First-principles data

Crystal; Space group; Case; Theory; Result
Au5Cu; P-62m; (10-10) surface, 4.2 Å film; r2SCAN+SOC; E_surf 1.21 J/m^2
USOCl₂; R3m; -; MS2; calculated band gap E_g 1.34 eV
MgCd2Y3Cu3; Amm2; -; PET-MAD-S 1.6 (machine-learned potential); "Hill shear modulus 28.36 GPa; Young's modulus E in the Hill approximation 73.98 GPa; maximum zone-centre phonon frequency ω_max of the modelled cell 244.6 cm⁻¹; mixing energy relative to MgYCu and CdYCu in the P6̄2m structure -6.893 meV per atom; Hill-averaged Poisson ratio 0.304; longitudinal wave speed c_L in a polycrystal 4.016 km/s"
ZrSc₄N₄; I4/m; (0 0 1) slab, slab thickness = 8.9 Å; GGA-PBEsol; vacuum work function 2.66 eV